Simulation summary

r2SCAN+rVV10 run on amorphous Si52N38O10 at 2.454 g/cm³ (remark: a learned potential made the glass) finished: pressure = -3.7 GPa
r2SCAN+rVV10 run on amorphous Si₅₆H₂₉N₁₅ (ρ = 2.368 g/cm³) (remark: a learned potential made the glass) finished: pressure = 5.8 GPa
r2SCAN+rVV10 run on amorphous N₃₈H₃₂Si₃₀ (ρ = 2.522 g/cm³) (remark: a learned potential made the glass) finished: pressure = 3.6 GPa
r2SCAN+rVV10 run on amorphous C (ρ = 3.4 g/cm³) (remark: a learned potential made the glass; the glass is under strong stress) finished: pressure = 13.0 GPa
r2SCAN+rVV10 run on amorphous C₈₂H₁₈ (ρ = 2.378 g/cm³) (remark: a learned potential made the glass) finished: pressure = 5.0 GPa
r2SCAN+rVV10 run on amorphous C₆₆H₃₄ (ρ = 1.743 g/cm³) (remark: a learned potential made the glass) finished: pressure = 2.3 GPa
r2SCAN+rVV10 run on amorphous Si₄₅N₂₁C₁₈H₁₆ (ρ = 2.093 g/cm³) (remark: a learned potential made the glass) finished: pressure = -3.3 GPa
r2SCAN+rVV10 run on amorphous Si₉₃H₇ (ρ = 2.303 g/cm³) (remark: a learned potential made the glass) finished: pressure = 1.5 GPa
r2SCAN+rVV10 run on amorphous Si₅₇B₄₃ (at.%, ρ = 2.171 g/cm³) (remark: a learned potential made the glass) finished: pressure = -4.5 GPa
r2SCAN+rVV10 run on amorphous Si₅B₂₀C₇₅ (at.%, ρ = 2.945 g/cm³) (remark: a learned potential made the glass) finished: pressure = 8.5 GPa
r2SCAN+rVV10 run on amorphous Si₇₃H₁₆B₁₁ (ρ = 2.262 g/cm³) (remark: a learned potential made the glass) finished: pressure = 1.4 GPa
r2SCAN+rVV10 run on amorphous B₇₈H₁₂Si₁₀ (ρ = 2.146 g/cm³) (remark: a learned potential made the glass) finished: pressure = -0.5 GPa
r2SCAN+rVV10 run on amorphous Si₁₀C₈₃N₇ (at.%, ρ = 3.096 g/cm³) (remark: a learned potential made the glass; the glass is under strong stress) finished: pressure = 11.8 GPa
r2SCAN+rVV10 run on amorphous N₄₃.₄Si₃₀.₈H₂₅.₈ (ρ = 2.3 g/cm³) (remark: a learned potential made the glass) finished: pressure = -2.5 GPa
r2SCAN+rVV10 run on amorphous Si₈₁H₁₉ (ρ = 2.246 g/cm³) (remark: a learned potential made the glass) finished: pressure = 3.5 GPa
r2SCAN+rVV10 run on amorphous C58Si16N14H12 at 2.920 g/cm³ (remark: a learned potential made the glass; the glass is under strong stress; the alloy has partly unmixed) finished: pressure = 13.1 GPa
r2SCAN+rVV10 run on amorphous B80N20 at 2.949 g/cm³ (remark: a learned potential made the glass; the glass is under strong stress) finished: pressure = 15.0 GPa
r2SCAN+rVV10 run on amorphous H₄₀N₃₀Si₃₀ (ρ = 2.188 g/cm³) (remark: a learned potential made the glass) finished: pressure = 2.9 GPa
r2SCAN+rVV10 run on amorphous Si75H20C5 at 2.280 g/cm³ (remark: a learned potential made the glass; the alloy has partly unmixed) finished: pressure = 3.4 GPa
r2SCAN+rVV10 run on amorphous H₃₈Si₃₄N₂₈ (ρ = 1.779 g/cm³) (remark: a learned potential made the glass) finished: pressure = -0.6 GPa
r2SCAN+rVV10 run on amorphous Si₇₇B₁₈H₅ (ρ = 2.435 g/cm³) (remark: a learned potential made the glass) finished: pressure = 1.8 GPa
r2SCAN+rVV10 run on amorphous Si53C30H10N7 at 2.502 g/cm³ (remark: a learned potential made the glass) finished: pressure = -4.5 GPa
r2SCAN+rVV10 run on amorphous Si₉₀N₁₀ (ρ = 2.432 g/cm³) (remark: a learned potential made the glass) finished: pressure = 0.7 GPa
r2SCAN+rVV10 run on amorphous C74H26 at 2.630 g/cm³ (remark: a learned potential made the glass; the glass is under strong stress) finished: pressure = 16.6 GPa